DFT results

r²SCAN predicts that Y2Ir3Cu (R-3m) has a states at Fermi level with spin-orbit coupling of 0.76 per eV per atom and a cohesive energy with spin-orbit coupling of 5.93 eV/atom.
r²SCAN gives MoPd2Au2 (P-3m1) a states at Fermi level with spin-orbit coupling of 0.85 per eV per atom.
r²SCAN predicts that HfTi5Pd6 (Cmmm) has a states at Fermi level with spin-orbit coupling of 0.81 per eV per atom.
r²SCAN gives La8In2Sn (Immm, no. 71) a states at Fermi level with spin-orbit coupling of 0.96 per eV per atom.
r²SCAN predicts that ordered PtSn0.5Ge0.5 (Pmmn, no. 59) has a states at Fermi level with spin-orbit coupling of 0.34 per eV per atom.
r²SCAN gives Mg8PtGa2 (C2/m, no. 12) a states at Fermi level with spin-orbit coupling of 0.27 per eV per atom.
r²SCAN+rVV10 gives SrGaBi (Pnma, no. 62) a states at Fermi level with spin-orbit coupling of 0.09 per eV per atom.
r²SCAN predicts that HfPd (Cmcm, no. 63) has a states at Fermi level with spin-orbit coupling of 0.59 per eV per atom.
r²SCAN gives Ca2Ir3Zn (R-3m, no. 166) a states at Fermi level with spin-orbit coupling of 0.61 per eV per atom and a cohesive energy with spin-orbit coupling of 4.64 eV/atom.
r²SCAN gives GdPaMn4Si4 (P4/mmm, no. 123) a states at Fermi level with spin-orbit coupling of 0.56 per eV per atom.
r²SCAN gives Ta3V3Ir2 (R32, no. 155) a states at Fermi level with spin-orbit coupling of 0.43 per eV per atom and a cohesive energy with spin-orbit coupling of 6.70 eV/atom.
r²SCAN gives Cu3Mn3Te8 (R-3m) a states at Fermi level with spin-orbit coupling of 0.53 per eV per atom.